crystal & symmetry & method & density [g/cm³] & energy above competing phases [meV/atom] & cohesive energy [eV/atom] \\
\hline
ZnMoS4 & I-4 & DFT-r2SCAN & 3.24 & 283 & 3.69 \\
Mg3NbO5 & P1 & DFT-r2SCAN & 4.37 & 53 & 5.75 \\